Hf₂Zr₂Se₄Te₃S, atomically thin sheet; DFT (PBEsol) (remark: doubtful: the cell and its end members may not have kept one structure); enthalpy of mixing from the two-dimensional end members Hf₄Se₄Te₃S and Zr₄Se₄Te₃S of the same structure type: -1.547 meV atom⁻¹